Q: What does SevenNet-0 (machine-learned potential) give for Ni2Ge [P63/mmc] (at 9 GPa)?
A: The volume is 11.3 Å³/atom.

Q: What does MACE-MPA-0 (machine-learned potential) give for orthorhombic MoW [Pmmm]?
A: The volume is 15.8 Å³/atom.

Q: What does PET-OMat-S (machine-learned potential) give for tetragonal CHf3N3V [I4mm] (-1% biaxial strain in the (001) plane)?
A: The volume is 11.2 Å³/atom.

Task: estimate the MACE-MPA-0+D3(BJ) (machine-learned potential) result for trigonal AlGaSSe [P3m1].
Answer: volume 23.3 Å³/atom